formula & space group & case & method & near-Fermi-level density of states (DOS, window half-width ≈ 0.4 eV) [states/eV per atom] \\
\hline
B20 NiSi & - & Si-site Nb (Nb$_{\mathrm{Si}}$), on 1 of 16 sublattice sites & HISS & 0.235 \\
tetragonal Rh$_4$Ni & I4/mmm, No. 139 & neutral C interstitial (C$_{\mathrm{i}}$), 25-site supercell & DFT-HSE06 & 0.897 \\